DFT results

[r2SCAN+rVV10] α-cristobalite SiO2(101) with 4.9 single silanols per nm², band of the C-C stretch of CH2 bonded to two C (mixed with the rock of CH2 bonded to two C; the 2nd highest in wavenumber of 4 such; one mode per cell) at the reacting site after the step O-H* + Ir(EtCp)(cod) → O-Ir(cod)* + EtCpH (cod = 1,5-cyclooctadiene), 1.6 nm² cell (remark: not checked against measurements; the product may have lower forms): IR intensity per cell from the dynamic dipole normal to the surface = 8.9 km/mol